DFT results

Compound; Symmetry; System; Theory; Result
Hf4S2Se3Te3; P3m1, no. 156; +2% axial strain along [1-100] at fixed cross-section; PBE+D3(BJ); "mean distance to the nearest neighbour 2.676 Å; shortest distance from Hf to its first shell of neighbours 2.532 Å; longest distance from Hf to its first shell of neighbours 2.890 Å"
AlGaIn2O6; R3, no. 146; +3% axial strain along [11-20] at fixed cross-section; PBEsol; "mean distance to the nearest neighbour 1.973 Å; shortest distance from O to its first shell of neighbours 1.897 Å; longest distance from O to its first shell of neighbours 2.301 Å"